## Cu$_5$InO$_4$ (P2$_1$/c)
r²SCAN+rVV10 results
E$_f$: -0.8 eV/atom

## TiV$_2$O$_4$ (P6$_3$mc)
r²SCAN+U results
E$_f$: -2.6 eV/atom

## Ti$_2$GeWN$_6$ (R3)
r²SCAN results
E$_f$: -0.7 eV/atom

## Nb$_2$SeS$_2$ (Cmcm)
r²SCAN+rVV10 results
E$_f$: -1.2 eV/atom

## PdScAlTe$_5$ (C2/m), NSP calculation
r²SCAN+rVV10 results
E$_f$: -0.7 eV/atom

## MgGaBi (P3m1)
r²SCAN+rVV10 results
E$_f$: 0.0 eV/atom

## LaCoInO$_5$ (Pbam)
r²SCAN+U results
E$_f$: -2.0 eV/atom

## MgBe(SeO$_4$)$_2$ (P-4)
r²SCAN results
E$_f$: -1.4 eV/atom